reaction SiCl4* → SiCl3* + Cl* on Si-terminated PtSi(011) (axes b < a < c) precovered with 3.8 CH3 per nm², cell cross-section 1.58 nm^2; rev-vdW-DF2 (remark: the saddle is mainly another motion than the bond's breaking); Si-Cl bond length in the transition state (breaking bond) 2.09 Å; magnitude of the imaginary vibrational wavenumber at the saddle point, slab kept rigid 86 1/cm; net adsorbate charge at the transition state from Bader analysis -0.28 e; zero-point energy correction to the forward activation energy -0.02 eV
SiCl₄* → SiCl₃* + Cl* on Ni/Si-terminated NiSi(111) with 1.9 (EtCp) per nm² already adsorbed, cell cross-section 1.54 nm^2; rev-vdW-DF2; Si-Cl bond length in the transition state (breaking bond) 2.11 Å; magnitude of the imaginary vibrational wavenumber at the saddle point, slab kept rigid 110 1/cm; net adsorbate charge at the transition state from Bader analysis -0.34 e; zero-point energy correction to the forward activation energy -0.03 eV
elementary step SiCl₃* → SiCl₂* + Cl* on the Si termination of NiSi₂(111) at 7.8 nm⁻² O precoverage, cell cross-section 1.15 nm^2; rev-vdW-DF2 (remark: the layer has a lower arrangement that the search missed; the surface itself rearranges; counts from the reactant's rearranged layer; the search may have missed a lower arrangement of the layer; may include a further rebuilding of the surface); Si-Cl bond length in the transition state (breaking bond) 2.48 Å; magnitude of the imaginary vibrational wavenumber at the saddle point, slab kept rigid 75 1/cm; net adsorbate charge at the transition state from Bader analysis -0.30 e; zero-point energy correction to the forward activation energy -0.02 eV
the reaction SiCl4* → SiCl3* + Cl* on Ni-terminated δ-Ni2Si(100) (axes b < a < c) precovered with 5.7 CO per nm², 1.05 nm² cell; rev-vdW-DF2 (remark: the layer rearranges into a higher form than its reference, and a lower one may exist); Si-Cl bond length in the transition state (breaking bond) 2.12 Å; magnitude of the imaginary vibrational wavenumber at the saddle point, slab kept rigid 120 1/cm; net adsorbate charge at the transition state from Bader analysis -0.05 e; zero-point energy correction to the forward activation energy -0.01 eV
SiCl₄* → SiCl₃* + Cl* on Si-terminated IrSi(011) (b < a < c) with 10.2 P nm⁻² preadsorbed, cell cross-section 1.57 nm^2; rev-vdW-DF2 (remark: DFT didn't follow the whole path); Si-Cl bond length in the transition state (breaking bond) 2.60 Å; magnitude of the imaginary vibrational wavenumber at the saddle point, slab kept rigid 70 1/cm; net adsorbate charge at the transition state from Bader analysis -0.13 e; zero-point energy correction to the forward activation energy -0.02 eV
surface reaction SiH₃Cl(a) → SiH₃(a) + Cl(a) on the Si termination of Mo₃Si(110) in the presence of 8.9 preadsorbed Si atoms per nm², cell cross-section 1.35 nm^2; rev-vdW-DF2; Si-Cl bond length in the transition state (breaking bond) 2.25 Å; magnitude of the imaginary vibrational wavenumber at the saddle point, slab kept rigid 120 1/cm; net adsorbate charge at the transition state from Bader analysis -0.10 e; zero-point energy correction to the forward activation energy -0.01 eV
the reaction SiCl* + H* → HCl* + Si* on Si-terminated tetragonal WSi2(112) precovered with 14.5 O per nm², 1.24 nm² cell; rev-vdW-DF2 (remark: the layer has a lower arrangement that the search missed; the barrier may be too high, as the path starts above the reactants' lowest state; the surface itself rearranges; the layer rearranges into a higher form than its reference, and a lower one may exist; may include a further rebuilding of the surface); Si-Cl bond length in the transition state (breaking bond) 2.81 Å; Cl–H distance in the transition state, forming bond 1.49 Å; magnitude of the imaginary vibrational wavenumber at the saddle point, slab kept rigid 266 1/cm; net adsorbate charge at the transition state from Bader analysis 0.03 e; zero-point energy correction to the forward activation energy -0.08 eV
SiH₃–Cl bond-breaking step SiH₃Cl* → SiH₃* + Cl* on Si-terminated NbSi₂(101̄2) with 7.8 CH₃O nm⁻² preadsorbed, cell cross-section 1.53 nm^2; rev-vdW-DF2 (remark: the saddle has no imaginary mode on a rigid slab; the surface itself rearranges; the layer rearranges into a higher form than its reference, and a lower one may exist; the barrier may be too low, as DFT didn't follow the whole path); Si-Cl bond length in the transition state (breaking bond) 3.04 Å; net adsorbate charge at the transition state from Bader analysis -1.02 e; zero-point energy correction to the forward activation energy -0.02 eV
the reaction SiH2Cl2* → SiH2Cl* + Cl* on Si-terminated TaSi2(10-12) precovered with 3.9 N(CH3)2 per nm², 1.53 nm² cell; rev-vdW-DF2 (remark: the layer rearranges into a higher form than its reference, and a lower one may exist; further bonds break past the saddle); Si-Cl bond length in the transition state (breaking bond) 2.44 Å; magnitude of the imaginary vibrational wavenumber at the saddle point, slab kept rigid 104 1/cm; net adsorbate charge at the transition state from Bader analysis -1.10 e; zero-point energy correction to the forward activation energy -0.10 eV